DFT results

When monoclinic RaBa$_{4}$CaIn$_{4}$NOF$_{25}$ (Pm, no. 6) is calculated with HSE, the calculated minimum direct band gap is 2.89 eV.